According to PBEsol, Er on Si's site in 4H-SiC [P63mc] (4H polytype, quasi-cubic (k) Si site, charge +1, 2 unpaired electrons) (remark: rough, as its electronic state depends on the k-points; sensitive to a small gap between the defect's levels) has a harmonic erbium–carbon stretch constant for the 3 closest carbon atoms of 10.0 eV/Å² and a bond-stretching force constant k between Er and its 4th closest C atom of 8.9 eV/Å².